Formula, Space group, Method, Result, experiment
NaGaUO5, "C2/c, #15", r2SCAN shifted to the HSE06 gap, index of refraction along b at a wavelength of 589 nm 1.95; index of refraction at 3° to the a-axis for a wavelength of 589 nm 1.96; n(589 nm) nearly ⊥ ab 2.00, -
DyHCl2, "P63/mmc, #194", r2SCAN+rVV10 shifted to the HSE06 gap, n⊥c (λ = 589 nm) 2.04; refractive index along the c axis at 589 nm 1.91, -
ScI2Cl, C2/m, r2SCAN+rVV10 shifted to the HSE06 gap, principal index of refraction at λ = 589 nm with vibration direction 41° from c 2.13; index of refraction along b at a wavelength of 589 nm 2.16; index of refraction at 23° to the a-axis for a wavelength of 589 nm 2.32, -
RbCrUO6(NO3), P21/c, r2SCAN shifted to the HSE06 gap, index of refraction at 19° to the a-axis for a wavelength of 589 nm 1.86; index of refraction along b at a wavelength of 589 nm 1.88; principal index of refraction at λ = 589 nm with vibration direction 13° from c 1.90, -
GdYO2Se, "P3m1, #156", r2SCAN shifted to the HSE06 gap, n⊥c (λ = 589 nm) 2.30; refractive index along the c axis at 589 nm 2.34, -
Rb2TlFeCl6, "R-3m, #166", r2SCAN+U+rVV10 shifted to the HSE06 gap, n⊥c (λ = 589 nm) 2.23; refractive index along the c axis at 589 nm 2.38, -
CsGdNiO3, "Cmcm, #63", r2SCAN+U shifted to the HSE06 gap, real part of the refractive index for E ∥ a at 589 nm 1.95; index of refraction along b at a wavelength of 589 nm 1.84; refractive index along the c axis at 589 nm 1.96, -
Ca4BiNSe, "Cmcm, #63", r2SCAN+rVV10 shifted to the HSE06 gap, real part of the refractive index for E ∥ a at 589 nm 3.20; index of refraction along b at a wavelength of 589 nm 2.98; refractive index along the c axis at 589 nm 3.18, -
MgCr2O2(PO4)2, "P1, #1", r2SCAN+U shifted to the HSE06 gap, principal index of refraction at λ = 589 nm with vibration direction 12° from c 1.49; index of refraction at 16° to the b-axis for a wavelength of 589 nm 2.01; index of refraction at 39° to the a-axis for a wavelength of 589 nm 2.04, -
LaIrF7, "P21/c, #14", r2SCAN shifted to the HSE06 gap, index of refraction at 27° to the a-axis for a wavelength of 589 nm 1.64; index of refraction along b at a wavelength of 589 nm 1.70; principal index of refraction at λ = 589 nm with vibration direction 56° from c 1.83, -
Tl2ZrS3, "P21/m, #11", r2SCAN+rVV10 shifted to the HSE06 gap, principal index of refraction at λ = 589 nm with vibration direction 31° from c 3.30; index of refraction at 24° to the a-axis for a wavelength of 589 nm 3.38; index of refraction along b at a wavelength of 589 nm 3.39, -
Tl2ZnBr3Cl, "P21/m, #11", r2SCAN shifted to the HSE06 gap with spin–orbit coupling, index of refraction along b at a wavelength of 589 nm 2.11; refractive index n for 589 nm light polarised nearly normal to the b–c plane 2.12; principal index of refraction at λ = 589 nm with vibration direction 4° from c 2.21, -
FrNiCl3, "P63/mmc, #194", r2SCAN+U+rVV10 shifted to the HSE06 gap, n⊥c (λ = 589 nm) 1.81; refractive index along the c axis at 589 nm 1.84, -
NpCCl, "C2/m, #12", r2SCAN+rVV10 shifted to the HSE06 gap, index of refraction along b at a wavelength of 589 nm 2.68; principal index of refraction at λ = 589 nm with vibration direction 12° from c 2.48; index of refraction at 16° to the a-axis for a wavelength of 589 nm 4.20, -
Cs2Te5, "Cmcm, #63", r2SCAN+rVV10 shifted to the HSE06 gap, real part of the refractive index for E ∥ a at 589 nm 4.44; index of refraction along b at a wavelength of 589 nm 2.38; refractive index along the c axis at 589 nm 4.54, -
ruthenium tetracarbonyl, "Ibam, #72", r2SCAN+rVV10 shifted to the HSE06 gap, real part of the refractive index for E ∥ a at 589 nm 2.19; index of refraction along b at a wavelength of 589 nm 2.19; refractive index along the c axis at 589 nm 2.25, -
Si2HI, "P21, #4", r2SCAN+rVV10 shifted to the HSE06 gap, principal index of refraction at λ = 589 nm with vibration direction 6° from c 2.48; refractive index n for 589 nm light polarised nearly normal to the b–c plane 2.57; index of refraction along b at a wavelength of 589 nm 2.65, -
K2UTiTe4, "P2/m, #10", r2SCAN+rVV10 shifted to the HSE06 gap, index of refraction along b at a wavelength of 589 nm 1.98; real part of the refractive index for E ∥ a at 589 nm 1.95; refractive index along c* at a wavelength of 589 nm 2.52, -
KSc2F7, "Cmmm, #65", r2SCAN shifted to the HSE06 gap, real part of the refractive index for E ∥ a at 589 nm 1.50; index of refraction along b at a wavelength of 589 nm 1.49; refractive index along the c axis at 589 nm 1.48, -
NaAmMo2O8, "I-4, #82", r2SCAN shifted to the HSE06 gap, n⊥c (λ = 589 nm) 2.09; refractive index along the c axis at 589 nm 2.03, -
Nd(HSeO3)(SeO3)·2H2O, "P212121, #19", r2SCAN+rVV10 shifted to the HSE06 gap, real part of the refractive index for E ∥ a at 589 nm 1.76; index of refraction along b at a wavelength of 589 nm 1.77; refractive index along the c axis at 589 nm 1.75, -
LaWO4F, "C2/m, #12", r2SCAN shifted to the HSE06 gap, index of refraction along b at a wavelength of 589 nm 1.74; refractive index n for 589 nm light polarised nearly normal to the b–c plane 1.79; principal index of refraction at λ = 589 nm with vibration direction 7° from c 1.81, -
KBiTe2, "R-3m, #166", r2SCAN+rVV10 shifted to the HSE06 gap, n⊥c (λ = 589 nm) 5.15; refractive index along the c axis at 589 nm 3.78, -
Ag2SnF8, "C2/m, #12", r2SCAN shifted to the HSE06 gap, index of refraction along b at a wavelength of 589 nm 1.76; principal index of refraction at λ = 589 nm with vibration direction 33° from c 1.76; index of refraction at 21° to the a-axis for a wavelength of 589 nm 1.94, -
MgCO3·3H2O nesquehonite, -, r2SCAN+rVV10 shifted to the HSE06 gap, real part of the refractive index for E ∥ a at 589 nm 1.44; index of refraction along b at a wavelength of 589 nm 1.52; refractive index along c* at a wavelength of 589 nm 1.55, "refractive index = 1.501 (nesquehonite, at 589 nm, single listed value)"
Cs5BiMo4O16, "C2/c, #15", r2SCAN shifted to the HSE06 gap, index of refraction along b at a wavelength of 589 nm 1.91; refractive index n for 589 nm light polarised nearly normal to the b–c plane 1.92; principal index of refraction at λ = 589 nm with vibration direction 4° from c 1.93, -
ZnC4O4·2H2O, "C2/c, #15", r2SCAN shifted to the HSE06 gap, index of refraction along b at a wavelength of 589 nm 1.57; index of refraction at 16° to the a-axis for a wavelength of 589 nm 1.62; principal index of refraction at λ = 589 nm with vibration direction 50° from c 1.94, -
RbCmSe2, "R-3m, #166", r2SCAN+rVV10 shifted to the HSE06 gap, n⊥c (λ = 589 nm) 2.57; refractive index along the c axis at 589 nm 2.35, -
CsBaMnO4, Pnma, r2SCAN+U shifted to the HSE06 gap, real part of the refractive index for E ∥ a at 589 nm 1.97; index of refraction along b at a wavelength of 589 nm 1.98; refractive index along the c axis at 589 nm 1.97, -
Rb2KEuCl6, "R-3m, #166", r2SCAN+rVV10 shifted to the HSE06 gap, n⊥c (λ = 589 nm) 1.58; refractive index along the c axis at 589 nm 1.57, -
AcHI2, "R3m, #160", r2SCAN+rVV10 shifted to the HSE06 gap, n⊥c (λ = 589 nm) 2.23; refractive index along the c axis at 589 nm 2.22, -
Al2SiS, "I-42d, #122", r2SCAN shifted to the HSE06 gap, n⊥c (λ = 589 nm) 3.29; refractive index along the c axis at 589 nm 3.40, -